Simulation summary

r²SCAN gives an In atom (bonded to 6 O; 3.57 Å from the defect) at interstitial H (charge +1; as a hydroxyl; nearest metals Zn at 2.4 Å, Ga at 2.5 Å, In at 2.8 Å, In at 2.9 Å and Zn at 2.9 Å) in InGaZnO<sub>4</sub> (amorphous) (remark: such values missed their lab check, which had only other elements; a learned potential made the glass; includes a lasting rearrangement of the glass) a ¹¹⁵In quadrupolar coupling constant C_Q of 114 MHz and an asymmetry parameter of the nuclear quadrupole interaction of 0.55.
LAK on r2SCAN geometries gives an In atom (bonded to 4 O; 3.02 Å from the defect) at an O vacancy (charge +2; the missing O was bonded to 3 In and 1 Zn; nearest metals Zn at 2.5 Å, In at 2.6 Å, In at 2.7 Å, In at 2.7 Å and In at 3.0 Å) in non-crystalline In-Zn oxide of metal composition In:Zn = 5:1 (remark: such values missed their lab check, which had only other elements; a learned potential made the glass) a ¹¹⁵In quadrupolar coupling constant C_Q of 286 MHz.
r²SCAN predicts that an In atom (bonded to 6 O; 2.76 Å from the defect) at interstitial H (charge +1; as a hydroxyl; nearest metals In at 2.4 Å, In at 2.5 Å, Ga at 2.6 Å, In at 2.8 Å and In at 3.0 Å) in amorphous oxide with a metal composition of In:Ga:Zn = 2:1:1 (remark: such values missed their lab check, which had only other elements; a learned potential made the glass) has a ¹¹⁵In quadrupolar coupling constant C_Q of 202 MHz and an asymmetry parameter of the nuclear quadrupole interaction of 0.44.
LAK on r2SCAN geometries gives an In atom (bonded to 6 O at 2.11 to 2.30 Å) (the lower in coupling of 2 such) in amorphous oxide with a metal composition of In:Ga:Zn = 10:1:1 (quenched, defect-free, sample ID 3) (remark: such values missed their lab check, which had only other elements; a learned potential made the glass) a ¹¹⁵In quadrupolar coupling constant C_Q of 111 MHz.
HSE06 on r2SCAN geometries predicts that an In atom (bonded to 6 O; 3.51 Å from the defect) at an O vacancy holding two H (charge 0; as two H on metals; the missing O was bonded to 4 In; nearest metals In at 1.9 Å, In at 2.2 Å, In at 2.4 Å, In at 2.4 Å and Ga at 3.4 Å) in amorphous oxide with a metal composition of In:Ga:Zn = 3:1:2 (remark: such values missed their lab check, which had only other elements; a learned potential made the glass) has a ¹¹⁵In quadrupolar coupling constant C_Q of -261 MHz.
LAK on r2SCAN geometries gives an In atom (bonded to 5 O; to 4 O without the defect; 3.33 Å from the defect) at interstitial H (charge -1; as H on metal; nearest metals Zn at 1.7 Å, In at 1.9 Å, In at 3.0 Å, In at 3.3 Å and Ga at 3.4 Å) in amorphous In-Ga-Zn oxide (In:Ga:Zn = 3:1:1) (remark: such values missed their lab check, which had only other elements; a learned potential made the glass; usually not the lowest form at this charge) a ¹¹⁵In quadrupolar coupling constant C_Q of 256 MHz.
LAK on r2SCAN geometries predicts that an In atom (bonded to 6 O at 2.09 to 2.27 Å) in amorphous In2O3 (defect-free, quenched sample 4) (remark: such values missed their lab check, which had only other elements; a learned potential made the glass) has a ¹¹⁵In quadrupolar coupling constant C_Q of 175 MHz.
r²SCAN gives an In atom (bonded to 5 O; 2.95 Å from the defect) at interstitial H (charge -1; as H on metal; nearest metals Ga at 1.6 Å, In at 1.9 Å, Ga at 2.7 Å, In at 2.9 Å and Ga at 3.0 Å) in non-crystalline In-Ga oxide of metal composition In:Ga = 1:1 (remark: such values missed their lab check, which had only other elements; a learned potential made the glass; usually not the lowest form at this charge) a ¹¹⁵In quadrupolar coupling constant C_Q of -175 MHz and an asymmetry parameter of the nuclear quadrupole interaction of 0.75.
LAK on r2SCAN geometries gives an In atom (with a share of the trapped electrons; neighbours O at 2.20, 2.24 and 2.30 Å; nearest metal In at 2.89 Å; 1.87 Å from the defect) at an O vacancy (charge 0; the missing O was bonded to 4 In; nearest metals In at 1.9 Å, In at 2.1 Å, In at 2.3 Å, In at 3.0 Å and Ga at 3.2 Å) in non-crystalline In-Ga oxide of metal composition In:Ga = 3:1 (remark: such values missed their lab check, which had only other elements; a learned potential made the glass; it may ionize in a larger cell) a ¹¹⁵In quadrupolar coupling constant C_Q of -370 MHz and an asymmetry parameter of the nuclear quadrupole interaction of 0.33.
r²SCAN gives an In atom (bonded to 6 O; 3.77 Å from the defect) at an O vacancy holding one H (charge -1; as H on metal; the missing O was bonded to 2 In, 1 Ga and 1 Zn; nearest metals Zn at 1.8 Å, In at 1.8 Å, Zn at 2.5 Å, In at 2.7 Å and In at 3.5 Å) in amorphous In-Ga-Zn oxide (In:Ga:Zn = 4:1:1) (remark: such values missed their lab check, which had only other elements; a learned potential made the glass; it may ionize in a larger cell; metals trap two of the electrons, and in HSE06 such forms are almost never as stable as charge +1) a ¹¹⁵In quadrupolar coupling constant C_Q of -167 MHz and an asymmetry parameter of the nuclear quadrupole interaction of 0.56.
LAK on r2SCAN geometries predicts that an In atom (bonded to 6 O; 3.85 Å from the defect) at an O vacancy holding two H (charge 0; as two H on metals; the missing O was bonded to 4 In; nearest metals In at 2.1 Å, In at 2.2 Å, In at 2.7 Å, In at 3.0 Å and In at 3.5 Å) in non-crystalline In-Zn oxide of metal composition In:Zn = 2:1 (remark: such values missed their lab check, which had only other elements; a learned potential made the glass; the structure isn't a minimum in HSE06) has a ¹¹⁵In quadrupolar coupling constant C_Q of -259 MHz.